Simulation summary

Within EAM (force field), Ti4Co7Ni (P2/m) (at 20 GPa) is found to have an average volume per atom of 11.8 A^3/atom.

tetragonal Pt8NiPd (#83) ((001) plane strained biaxially by +0.8%) was studied in EAM (force field), where its average volume per atom equals 14.6 A^3/atom.